Computed values

According to r²SCAN+rVV10, the reaction N-H* + MoO2Cl2 → N-MoO2Cl* + HCl at a full inhibitor layer of dichlorodimethylsilane (bound by SiMe2Cl2 + H* → SiC2H6Cl* + HCl; 2.6 per nm²) on amorphous Si3N4 with 4.3 NH2 and 4.3 NH per nm² (1.16 nm² cell) (remark: one patch of a glass that a learned potential made; the slab has a lower form) has a reacting Mo-N distance at the transition state of 2.03 Å, a reacting N-H distance at the transition state of 1.66 Å, a reacting Mo-Cl distance at the transition state of 2.93 Å and a reacting H-Cl distance at the transition state of 1.37 Å.